{"formula": "Zr6CrAs2", "sg": "P-62m", "xc": "MS2", "calculated band gap [eV]": 0.00}
{"formula": "C12H10CuN12", "sg": "P-1", "case": "ε_biax = +1.5% in the (001) plane", "xc": "HSE06+D3(BJ)", "calculated band gap [eV]": 3.81}
{"formula": "cubic CaSiO3 perovskite", "case": "at 6 GPa", "xc": "GLLB-SC", "calculated band gap [eV]": 7.78}
{"formula": "AgSn2Sb", "sg": "P2/m", "case": "P2/m site ordering, fraction of unlike pairs = 67%", "xc": "PBEsol", "calculated band gap [eV]": 0.00}
{"formula": "Sn2GePb", "sg": "P-6m2", "case": "ε_biax = -1.6% in the (10-10) plane", "xc": "HSE06", "calculated band gap [eV]": 0.00}
{"formula": "Hf8Zn", "sg": "I4/mmm", "case": "at 2 GPa", "xc": "PBEsol", "calculated band gap [eV]": 0.00}
{"formula": "YC2", "sg": "C2/c", "xc": "AM05+U", "calculated band gap [eV]": 0.00, "experiment": "YC2 (CaC2 type (C11a), body-centred tetragonal, I4/mmm): band gap 0 eV (a metal, no gap)"}
{"formula": "CH3Cl3Sn", "sg": "Pnma", "xc": "DSH", "calculated band gap [eV]": 7.17}